PF adsorbed on Rh(211)
functional: rev-vdW-DF2
minimum adsorbate–surface P–Rh distance: 2.29 Å
F–P bond distance in the adsorbate: 1.61 Å